DD-RSH-CAM run on ordered Ga0.875Al0.125As [F-43m], substitutional yttrium on the aluminum site (YAl), ordered phase of the alloy finished: d_NN(Y–As) at q = 0 = 2.70 Å, Y off-site displacement, q = 0 = 0.15 Å